Simulation summary

According to OFR2, CdHgSe2 (P-4m2) has a formation energy referenced to the F-43m phases of CdSe and HgSe of 5.065 meV per atom.